Computed values

Crystal & Space group & System & Functional & Theoretical bandgap [eV] \\
\hline
Ni$_2$Sc$_2$GeSi & #187 & - & hybrid DFT (HSE06) & 0.0 \\
Li3H3As2 & Pm & - & N12 & 1.8 \\
SnSrSSe & #123 & - & hybrid DFT (HSE06) & 0.4 \\
PtMo & #123 & - & LDA (VWN) & 0.0 \\
BaCaCd2Ag2 & P-3m1 & on the lattice of BaCaAu2Ag2 & DFT-PBEsol & 0.0 \\
SnHfS$_4$ & #15 & - & DFT (LDA) & 0.5 \\
GeTiO$_4$ & #9 & biaxially strained by -1% in the (100) plane & HSE12 & 6.9 \\
Cu6ZnGe & P-6m2 & - & hybrid DFT (HSE06) & 0.0 \\
BaSb$_2$Al$_2$O$_7$ & #155 & -1.2% uniaxial strain parallel to [11$\bar{2}$0] & hybrid DFT (HSE06) & 4.4 \\
TaZnN$_2$ & #141 & lattice fixed to that of MgTaN$_2$ & hybrid DFT (HSE06) & 0.0 \\
Zn$_2$Y$_3$Sr & #123 & lattice fixed to that of SrCa$_3$Zn$_2$ & HSE03+SOC & 0.0 \\
MgCu2Al3 & P4/mmm & - & hybrid DFT (HSE06) & 0.0 \\